stannite copper zinc germanium selenide, strained +5.4% in shear between [001] and [100]; r2SCAN meta-GGA (remark: without LO-TO splitting); highest optical phonon frequency at Γ 267 cm^-1
Mg2CdZn2Se5 (space group No. 160); MN12-L; hole eff. mass (directional harmonic avg.) 0.440 m₀
MgAl (space group P4/mmm); LDA+SOC; density of states N(E) averaged over approximately EF ± 0.2 eV 0.401 states/eV per atom
Ga3InNAs3 (space group No. 25); GGA-PBEsol; volume per atom 20.5 Å³/atom
ZnGaAlSe3Te (space group No. 1); r²SCAN0; theoretical VBM–CBM gap 3.50 eV
ZnTiN2 (zinc titanium nitride) (space group No. 122), under biaxial strain of +4.5% in the (001) plane; HSE06 hybrid DFT; theoretical lowest direct band-gap energy E_dir 3.535 eV
Ca2Mg2Au4AlGa (space group C222); PET-OMat-S (machine-learned potential); volume per atom 21.8 Å³/atom
CuAg3Br4Cl4 (space group C2/m); rVV10 (remark: doubtful); density of states N(E) averaged over approximately EF ± 0.4 eV 0.577 states/eV per atom; maximum site-projected spin moment 0.473 μ_B; E_mix (ref. AgBrCl and CuBrCl, both P2/m) -9.405 meV atom⁻¹